Calculated properties

We ran r²SCAN on HSE06 geometries on C on N's site next to Li on Al's site in wurtzite AlN (P63mc) (charge -2, spin 1/2, about C3v symmetry, nucleus: Al with 4 N at 1.87 to 1.90 Å, 4.25 Å from the atom with the most spin, mean of 6 alike) and found that its quadrupole coupling eQVzz/h of ²⁷Al is 2.17 MHz and its net spin on the atom (in its Voronoi cell) is 0.002 electrons. When an ordered monolayer of the sulfonic acid C12H26O3S (R-SO3H → RSO3* + ½ H2, R = dodecyl) on bare Pt(111) is calculated with BEEF-vdW on rev-vdW-DF2 geometries (remark: not checked against measurements; a small difference, which magnifies errors; at one density or more, includes a rearrangement of the surface), the reaction energy per added molecule (on going from 3.75 to 4.28 per nm², negative if favourable) is 0.3 eV and the reaction energy per added molecule (on going from 4.28 to 5.00 per nm², negative if favourable) is 0.4 eV. When the reaction Si-O + H2 → Si-H + H-O of one molecule with one Si-O bond in a-ZrSiO4 (one reaction site chosen for a low transition state: 1.59 Å bond, attacked Si 4-fold coordinated by O, leaving O linked to 1 Si and 1 Zr at 126° from the bond) is calculated with r²SCAN+rVV10 (remark: a learned potential made the glass; the attacked bond doesn't fully break), the computed gap of the cell at Γ (in the product) is 3.91 eV. We ran ωB97X-D3(BJ) on gaseous Ti(NH2)2Cp2 and found that its dipole moment is 0.05 D.